Calculated properties

compound; space group; system; theory; result
(001) orthorhombic Y₃SiTe₂ surface; Immm; terminated by Te over Y; r2SCAN+rVV10; outer atoms move out from slab middle (Te) 0.09 Å
ZrNb5C5; C2/m; (101) surface, ending in ZrNb5C5 over ZrNb5C5; r2SCAN; outer atoms move out from slab middle (Zr) -0.02 Å
SrZrAs2; R-3m; (10-11) surface, ending in half a plane of Sr over As; r2SCAN+rVV10; outer atoms move out from slab middle (Sr) 0.02 Å
(001) orthorhombic YNiGe₂ surface; Cmcm; terminated by YNiGe₂ over YNiGe₂; r2SCAN; "outer atoms move out from slab middle (Y) -0.16 Å; outer atoms move out from slab middle (Ni) -0.06 Å"
(101̄0) hexagonal Y₃CuSnS₇ surface; P6₃; terminated by half a plane of Cu over S; r2SCAN; outer atoms move out from slab middle (Cu) -0.80 Å
LiGe; I41/amd; (103) surface, ending in Li2Ge over Ge and LiGe; r2SCAN; "outer atoms move out from slab middle (Li) -0.20 Å; outer atoms move out from slab middle (Ge) 0.00 Å"
(001) orthorhombic Sm(SeO₃)Cl surface; Pnma; terminated by OCl over Se; r2SCAN; "outer atoms move out from slab middle (Cl) 0.30 Å; outer atoms move out from slab middle (O) -0.72 Å"
ThNI; P4/nmm; (001) surface, ending in I over Th; r2SCAN+rVV10; outer atoms move out from slab middle (I) 0.02 Å
(0001) hexagonal CaZnSn surface; P6₃/mmc; terminated by half a plane of Ca over ZnSn; r2SCAN; outer atoms move out from slab middle (Ca) -0.45 Å
(110) orthorhombic tantalum monohydride surface; Cccm; terminated by half a plane of Ta over TaH₂; r2SCAN; outer atoms move out from slab middle (Ta) -0.27 Å
delafossite CuInO2; R-3m; (11-20) surface, ending in CuInO2 over CuInO2; r2SCAN; "outer atoms move out from slab middle (Cu) -0.12 Å; outer atoms move out from slab middle (In) -0.15 Å; outer atoms move out from slab middle (O) -0.02 Å"
Mg2Au3Al; Cmmm; (130) surface, ending in half a plane of Au over Au and Mg2Al; r2SCAN; outer atoms move out from slab middle (Au) -0.32 Å